triclinic HgGa2SeTe3 (P1, no. 1) by DFT-HSE06 → mean atomic volume 31.2 Å^3/atom
monoclinic ZrSi2O6 (C2/m, no. 12) by DFT-PBEsol → mean atomic volume 9.8 Å^3/atom